Calculated properties

ωB97M-V//ωB97X-D3(BJ) gives gaseous Cu(OtBu) (name: (tert-butoxo)copper) a copper 4s content of the orbital containing the added electron in the relaxed negative ion of 71 %, an oxygen 2p content of the orbital containing the added electron in the relaxed negative ion of 8 %, a copper 3d content of the orbital containing the added electron in the relaxed negative ion of 4 %, a weight of the relaxed anion's excess-electron orbital outside the span of the occupied free-atom shells of 14 % and an rms radius of the added electron's orbital at the anion equilibrium geometry of 2.3 Å. ωB97M-V//ωB97X-D3(BJ) gives gaseous Cu(acac) (name: (acetylacetonato)copper) a copper 4s content of the orbital containing the added electron in the relaxed negative ion of 77 %, a weight of the relaxed anion's excess-electron orbital outside the span of the occupied free-atom shells of 15 % and an rms radius of the added electron's orbital at the anion equilibrium geometry of 2.4 Å.